Simulation summary

Ga on S's site in free-standing monolayer 2H-WS2; dielectric-dependent range-separated hybrid r²SCAN; most stable charge state for EF at midgap 0.00 e; stable charge state, max. 1 e; minimum stable charge state -1 e